{"compound": "LaCoN3", "space_group": "P-1", "system": "(100) surface, 8.1 Å film", "method": "r2SCAN meta-GGA", "surface energy [J/m²]": 0.66}
{"compound": "Ta5Rh", "space_group": "Cmmm", "system": "(010) surface, 20.3 Å film", "method": "PET-MAD-S 1.6 (machine-learned potential)", "surface energy [J/m²]": 2.93}
{"compound": "(110)-oriented ZnZr3N surface", "space_group": "Cmcm", "system": "9.5 Å film", "method": "r2SCAN meta-GGA", "surface energy [J/m²]": 2.13}
{"compound": "layered perovskite Sr2RuO4", "space_group": "I4/mmm", "system": "(100) surface, 3.8 Å film", "method": "HSE06 hybrid DFT", "remark": "doubtful: it includes the strain energy of another functional's geometry", "surface energy [J/m²]": 0.84}
{"compound": "(111)-oriented ReRb2I6 surface", "space_group": "Fm-3m", "system": "6.5 Å film", "method": "SevenNet-l3i5+D3(BJ) (machine-learned potential)", "remark": "not the ground state", "surface energy [J/m²]": 0.13}
{"compound": "(100)-oriented Ga4Ca surface", "space_group": "I4/mmm", "system": "8.6 Å film", "method": "HSE06 hybrid DFT", "remark": "doubtful: it includes the strain energy of another functional's geometry", "surface energy [J/m²]": 0.69}
{"compound": "(100)-oriented Mo2Y2Ge2C surface", "space_group": "C2/m", "system": "13.7 Å film", "method": "MS-B86bl", "remark": "doubtful: it includes the strain energy of another functional's geometry", "surface energy [J/m²]": 2.31}
{"compound": "SrAu2AgZn2", "space_group": "P-3m1", "system": "(10-10) surface, 3.9 Å film", "method": "DFT (PBEsol)", "surface energy [J/m²]": 1.08}
{"compound": "(110)-oriented AlNiPt2Co2 surface", "space_group": "P4mm", "system": "7.6 Å film", "method": "DFT (PBEsol)", "surface energy [J/m²]": 2.38}
{"compound": "TaVO5", "space_group": "P4/n", "system": "(100) surface, 3.4 Å film", "method": "MS1", "remark": "doubtful: it includes the strain energy of another functional's geometry", "surface energy [J/m²]": 1.58}
{"compound": "(110)-oriented Ir5Mo4Mg surface", "space_group": "P4/mmm", "system": "7.8 Å film", "method": "SevenNet-l3i5 (machine-learned potential)", "surface energy [J/m²]": 2.39}
{"compound": "(001)-oriented In2NiY surface", "space_group": "Cmcm", "system": "3.6 Å film", "method": "mBEEF", "remark": "doubtful: it includes the strain energy of another functional's geometry", "surface energy [J/m²]": 1.32}
{"compound": "(110)-oriented IrTaHf2 surface", "space_group": "P4/mmm", "system": "6.9 Å film", "method": "SevenNet-l3i5 (machine-learned potential)", "surface energy [J/m²]": 1.45}
{"compound": "(100)-oriented In2Au2Ca surface", "space_group": "I4/mmm", "system": "6.5 Å film", "method": "HSE06 hybrid DFT", "remark": "doubtful: it includes the strain energy of another functional's geometry", "surface energy [J/m²]": 0.72}
{"compound": "(110)-oriented AlCuFeTi surface", "space_group": "F-43m", "system": "12.4 Å film", "method": "DFT (PBEsol)", "surface energy [J/m²]": 2.13}
{"compound": "(010)-oriented wolframite-type magnesium molybdate surface", "system": "11.4 Å film", "method": "r2SCAN+D3(BJ)-ATM", "surface energy [J/m²]": 0.72}
{"compound": "(100)-oriented AlLa3O surface", "space_group": "Cmcm", "system": "7.6 Å film", "method": "SevenNet-l3i5 (machine-learned potential)", "surface energy [J/m²]": 0.35}
{"compound": "Pt4Zn3Ga", "space_group": "I4/mmm", "system": "(100) surface, 4.0 Å film", "method": "r2SCAN meta-GGA", "surface energy [J/m²]": 1.67}
{"compound": "(100)-oriented IrLaGe2Si surface", "space_group": "I4mm", "system": "4.4 Å film", "method": "DFT (PBEsol)", "surface energy [J/m²]": 1.27}
{"compound": "(001)-oriented Pd4Cr surface", "space_group": "I4/m", "system": "3.9 Å film", "method": "r2SCAN meta-GGA", "remark": "not the ground state", "surface energy [J/m²]": 1.73}
{"compound": "(110)-oriented SnAuAg surface", "space_group": "F-43m", "system": "11.3 Å film", "method": "SevenNet-l3i5 (machine-learned potential)", "surface energy [J/m²]": 0.50}
{"compound": "(100)-oriented RaLi2SiS4 surface", "space_group": "I-42m", "system": "13.2 Å film", "method": "N12", "remark": "doubtful: it includes the strain energy of another functional's geometry", "surface energy [J/m²]": 0.39}
{"compound": "CdSn4Te5", "space_group": "I4", "system": "(110) surface, 7.0 Å film", "method": "r2SCAN meta-GGA", "surface energy [J/m²]": 0.23}
{"compound": "V4GaS8", "space_group": "F-43m", "system": "(001) surface, 4.8 Å film", "method": "r2SCAN+rVV10", "remark": "doubtful: it includes the strain energy of another functional's geometry", "surface energy [J/m²]": 0.43}